Calculated properties

compound, space group, case, method, remark, result
"antimony interstitial in hydrogenated SiCN glass, 39 at.% hydrogen", -, "charge +2, mean over cells' lowest sites", r²SCAN, this method missed its lab check; the glass is a bond-switching model, first-neighbour distance of the Sb atom 2.20 Å
Mo, Im-3m, "Sb on Mo's site at the 1/2⟨111⟩ screw dislocation, Burgers vector 1/2⟨111⟩, line along ⟨111⟩, one defect per 8.1 Å of line", GGA-PBEsol, -, "bulk value of the shortest Sb bond length 2.76 Å; Lowdin charge of Sb, bulk 0.04 e"